First-principles data

Crystal, Symmetry, Functional, Hole effective mass at 39° from the c axis [m_0], Hole effective mass along [010] [m_0], Hole effective mass at 39° from the a* axis [m_0]
lanthanum zirconium oxide, C2/m, DFT (r2SCAN), 1.1, 3.1, 8.7